* C16H12I2 (R-3m): r2SCAN+rVV10 conduction-band effective mass parallel to the ab plane 2.3 mₑ, c-axis electron effective mass 0.74 mₑ